{"formula": "2H-ScCuO2", "sg": "P6_3/mmc, hexagonal", "case": "-0.75% [0001] uniaxial strain", "xc": "rigid-ion Morse (force field)", "energy relative to the unstrained cell [meV/atom]": 1.063, "uniaxial stress, positive in tension [GPa]": -3.594}
{"formula": "B20 CrSi", "case": "ε_biax = +1.5% in the (110) plane", "xc": "r2SCAN meta-GGA", "energy relative to the unstrained cell [meV/atom]": 7.385, "mean in-plane stress, positive in tension [GPa]": 6.356}
{"formula": "monoclinic ScAgV2O7", "sg": "C2, monoclinic", "case": "under uniaxial strain of -2.4% in the [100] direction, other dimensions fixed", "xc": "r2SCAN meta-GGA", "energy relative to the unstrained cell [meV/atom]": 4.255, "uniaxial stress, positive in tension [GPa]": -3.671}
{"formula": "monoclinic TiHf2NbO8", "sg": "Cm, monoclinic", "case": "-1.2% [001] uniaxial strain", "xc": "SevenNet-l3i5 (machine-learned potential)", "energy relative to the unstrained cell [meV/atom]": 1.198, "uniaxial stress, positive in tension [GPa]": -2.371}